* PbBiO$_{2}$F [P2$_{1}$/m, no. 11], Va$_{\mathrm{F}}^{0}$ defect, 30-atom cell: r2SCAN mean outward NN displacement Δr around the defect 0.012 Å, largest displacement magnitude among host-lattice atoms 0.051 Å
* Au$_{5}$Ag$_{6}$Ga intermetallic [Immm, no. 71], (001) facet, 11.9 Å film: HSE06 work function Φ 4.53 eV
* VCo3Si5 [I-4m2]: LDA electronic DOS in a window of about ±0.4 eV centered on the Fermi energy 0.376 states/eV per atom
* ordered Mg$_{0.5}$Cd$_{0.25}$Zn$_{0.25}$Se [P3m1, no. 156], Sb$_{\mathrm{Cd}}$ defect, 1 in 4: r2SCAN a 4.198 Å, lattice constant c 13.92 Å, average distance from the dopant site to its 4 nearest neighbors 2.878 Å, ΔV/V (per-atom volumes) 2.000 %
* Ca$_{5}$Pd$_{2}$ intermetallic [C2/c, no. 15], (001) facet, 7.6 Å film: r2SCAN surface energy σ 0.73 J/m^2
* ordered LaZn$_{2}$Sn$_{0.5}$Ge$_{1.5}$ [P$\bar{4}$m2, no. 115], Sn$_{\mathrm{Ge}}^{0}$ defect (4-fold site), 30-atom cell: r2SCAN mean outward NN displacement Δr around the defect 0.116 Å, largest displacement magnitude among host-lattice atoms 0.117 Å
* CaZn$_{2}$GaAl intermetallic [I$\bar{4}$m2, no. 119]: r2SCAN atomic volume 18.8 Å^3/atom
* Pd$_{5}$Zn$_{4}$Al intermetallic [P4/mmm, no. 123], (110) facet, 8.8 Å film: HSE12s (remark: doubtful: it includes the strain energy of another functional's geometry) surface energy σ 1.21 J/m^2